Ir(acac)(CO)2 adsorbed on Ir(111) precovered with 6.2 CH3 per nm², 1.61 nm² cell, acac: acetylacetonate | RPBE//rev-vdW-DF2 (remark: the same calculation in rev-vdW-DF2 missed its lab check on clean surfaces) | adsorbate binding energy (negative = attractive): 1.13 eV | adsorption energy relative to that on the clean surface (positive = destabilized): 2.10 eV
Ni(tmeda)Cl2 adsorbed on Ni/Si-terminated NiSi(111) precovered with 2.6 H per nm², 1.54 nm² cell, tmeda: tetramethylethylenediamine | r2SCAN+rVV10//rev-vdW-DF2 (remark: the same calculation in rev-vdW-DF2 missed its lab check on clean surfaces; an adsorbed state may be short-lived; may be bound too weakly, as this method favours another spin) | adsorbate binding energy (negative = attractive): -1.73 eV